Computed values

Crystal & System & Theory & Remark & Result \\
\hline
a-SiO2 slab with 4.1 surface OH per nm² & reaction O-H* + MoCp2H2 → O-MoH(C5H5)2* + H2 (MoCp2H2 = bis(cyclopentadienyl)dihydridomolybdenum) at a full inhibitor layer of bis(dimethylamino)dimethylsilane (bound by SiMe2(NMe2)2 + H* → SiC4H12N* + C2H7N; 2.1 per nm²), cell footprint 1.45 nm², gas pressure set to 10 Pa & transition-state theory on optB88-vdW//r2SCAN+rVV10 & not checked against measurements; a spectator ligand has slipped on or left its metal; an unconfirmed saddle; one patch of a glass that a learned potential made; the slab has a lower form; with estimated vibrations & Arrhenius activation energy of the reaction from the adsorbed state at 250 °C 2.92 eV; log10 of the surface reaction rate constant relative to the adsorbed state, k in s⁻¹, T = 250 °C -15.4; log10 of the back-reaction rate constant in s⁻¹ at 250 °C -7.7; decadic logarithm of the reaction probability per incident molecule at 250 °C -23.0 \\
electron-induced heterolytic dissociation TeH(CF3) → TeH⁻ + CF3⁺ in the gas phase & - & r2SCAN-D4//ωB97X-D3(BJ) & not checked against measurements & thermodynamic threshold (T = 0 K) 9.15 eV \\
AlH3F/Al3Ta(110) (Al-terminated) & - & rev-vdW-DF2 & some starts fell apart, so it may be short-lived & net QTAIM charge on the adsorbate -1.42 e; Δφ on adsorption at 1.4 nm² per adsorbate 0.24 eV; harmonic ν_max of the adsorbate 1206 cm⁻¹ \\
net ALD reaction TiCl4(g) + 7/6 Al(CH3)3(g) → TiAl(s) + 7/2 CH3Cl(g) + 1/6 AlCl3(g) & - & CCSD(T) with measured sublimation enthalpies and rev-vdW-DF2's formation energy of the solid & - & reaction enthalpy at 298 K 3.94 eV \\
hydroxylated monoclinic HfO2(-111), with 2.3 terminal OH and 2.3 bridging OH per nm² & C atom (bonded to 4 C) of intact adsorbed tBuCOOH, coverage 0.76 per nm² & r2SCAN ΔSCF on r2SCAN+rVV10 geometries & not checked against measurements; at best metastable, as a reacted form is lower & core-level C 1s binding-energy shift (relative to C bonded to 4 C in gaseous tBuCOOH) -0.58 eV; initial-state part of the C 1s shift (relative to C bonded to 4 C in gaseous tBuCOOH) 0.41 eV; final-state (screening) part of the C 1s shift (relative to C bonded to 4 C in gaseous tBuCOOH) -0.99 eV \\
F-precovered Mo(110) (10.7 F per nm²) with adsorbed COOH & slab cell with a surface area of 1.12 nm² & optB88-vdW//rev-vdW-DF2 & the same calculation in rev-vdW-DF2 missed its lab check on clean surfaces; the layer rearranges into a higher form than its reference, and a lower one may exist; the layer has a lower arrangement that the search missed & ΔE_f (vs. H2O(g), CH4(g), H2(g)) 0.51 eV; change in adsorption energy relative to the clean surface (positive = weaker binding) 0.00 eV \\
conversion of Al(CH3CH(CH2)CH3)3* and RhCl(CO)2* into Al(CH3CH(CH2)CH3)3Cl* and Rh(CO)2* on aluminum/rhodium-terminated RhAl(110) & - & harmonic transition-state theory on r2SCAN+rVV10//rev-vdW-DF2 & the same calculation in rev-vdW-DF2 missed its lab check on barriers; only an estimate, as no saddle converged & log10(k_f/s⁻¹) at 200 °C, per site at unit coverages -1.8; log10(k_f/s⁻¹) at 300 °C, per site at unit coverages 0.8; log10(k_f/s⁻¹) at 400 °C, per site at unit coverages 2.7; log10 of the site-normalized backward rate constant in s⁻¹ at unit coverages, 300 °C -2.1 \\
elementary step NH3* + O* → NH2* + OH* on Al/Co-terminated CoAl(110) & - & harmonic transition-state theory on r2SCAN+rVV10//rev-vdW-DF2 & the same calculation in rev-vdW-DF2 missed its lab check on barriers; a lower minimum lies just before the saddle; the slab's lower magnetic state isn't used & log10(k_f/s⁻¹) at 200 °C, per site at unit coverages 3.9; log10(k_f/s⁻¹) at 300 °C, per site at unit coverages 5.4; log10(k_f/s⁻¹) at 400 °C, per site at unit coverages 6.4 \\
hydroxyl-covered (0001) face of alpha-Al2O3 bearing 15.3 bridged OH groups per square nanometre & Hf atom (bonded to 4 Cl, and to 3 O of the surface) of intact adsorbed HfCl4, θ = 0.73 nm⁻² & HSE06 ΔSCF on r2SCAN+rVV10 geometries & its lab check passed, but had no case like this; its calibration, in a metal, may not carry over; less sure for a transition metal in a compound & hafnium 4f7/2 ionisation energy referred to the adsorbate-free surface's vacuum level after calibration against a single measured line 21.33 eV \\
gas-phase reaction NbCp(CO)4 → NbCp(CO)3 + CO & - & a collision-limit estimate on r2SCAN-D4//PBE0-D3(BJ) with Lindemann falloff & not checked against measurements; a ground state's spin is unsure; the products need a change of spin & log k upper limit (base 10, k in s⁻¹) at 300 °C and 100 Pa N2 1.2 \\
reaction Hacac* → acac* + H* on Al-terminated RuAl(100) & Hacac: acetylacetone (enol), acac: acetylacetonate & harmonic transition-state theory on RPBE//rev-vdW-DF2 & - & lg(k_fwd/s⁻¹) at 200 °C 2.0; lg(k_fwd/s⁻¹) at 300 °C 3.9; lg(k_fwd/s⁻¹) at 400 °C 5.3; log10 of the site-normalized backward rate constant in s⁻¹ at unit coverages, 300 °C 1.0; log10 of the probability of reaction per surface impingement from the gas at 300 °C -4.3 \\
Ru(0001) (clean surface) & surface Ru atom (bonded to 9 Ru, and to S of the adsorbate; level with the adsorbate-free surface's top heavy atom; one of 2 alike) beside the adsorbed product of the step EtSH → SEt* + H* (EtSH dissociates at a bond to H), θ = 0.99 nm⁻² & PBEsol ΔSCF on r2SCAN+rVV10 geometries & its lab check passed, but had no case like this; the product may have lower forms & ruthenium 3d5/2 electron binding energy below the Fermi level after calibration against a single experimental peak 279.73 eV; Ru 3d5/2 chemical shift referenced to the substrate's own Ru 3d5/2 line -0.26 eV \\